CH3C(CH2)CH3 on Al-terminated RuAl(100) was studied in RPBE//rev-vdW-DF2 (remark: the same calculation in rev-vdW-DF2 missed its lab check), where its adsorption energy E_ads (negative = bound) equals -0.01 eV and its E_form using CH4 gas and H2 gas as references equals 3.66 eV. Within ωB97M-V//r²SCAN+rVV10, atomic Cl adsorbed on bare α-quartz SiO2(0001), closed by siloxane bridges (coverage 0.70 per nm²) (remark: not checked against measurements) is found to have an adsorption energy (negative if bound) of -0.10 eV and an E_ads (vs. ½ Cl2) of 1.15 eV. Within rev-vdW-DF2//r²SCAN+rVV10, benzene adsorbed on fluorinated monoclinic HfO2(-111), with 18.3 F per nm² (coverage 0.76 per nm², intact) (remark: not checked against measurements; the surface is metastable, as it has a lower form) is found to have an adsorption energy (negative if bound) of -0.43 eV. Within RPBE, adsorbed AsH3 on bare Pt(111) (coverage 0.94 per nm², intact) (remark: the same calculation in r2SCAN+rVV10 missed its lab check; at best metastable, as a reacted form is lower in r2SCAN+rVV10) is found to have an adsorption energy (negative if bound) of -0.78 eV. CO2 adsorbed on CH3-terminated Si(111), with one CH3 on each top Si atom (coverage 0.87 per nm², intact) was studied in RPBE-D3//r²SCAN+rVV10 (remark: not checked against measurements; at best metastable, as a reacted form is lower in r2SCAN+rVV10), where its adsorption energy (negative if bound) equals -0.14 eV. Within ωB97M-V//r²SCAN+rVV10, Ti(OiPr)4 adsorbed on β-Si3N4(0001) with 6.0 OH and 6.0 NH per nm² (coverage 0.67 per nm², intact) (remark: not checked against measurements; the surface is metastable, as it has a lower form) is found to have an adsorption energy (negative if bound) of -1.47 eV. SiHCl3 on the Si/Ti-terminated C54 TiSi2(131) surface (a < b < c setting) was studied in r²SCAN+rVV10//rev-vdW-DF2 (remark: the same calculation in rev-vdW-DF2 missed its lab check), where its adsorption energy E_ads (negative = bound) equals -1.00 eV and its reaction energy to form it from the gases HCl, SiH4 and H2 equals -3.54 eV. Within r²SCAN+rVV10//rev-vdW-DF2, Ru(tmm)(CO)3 adsorbed on Ru(0001) precovered with 10.1 O per nm² (1.59 nm² cell, tmm: trimethylenemethane) (remark: the same calculation in rev-vdW-DF2 missed its lab check on clean surfaces) is found to have an adsorption energy E_ads (negative = bound) of -2.04 eV.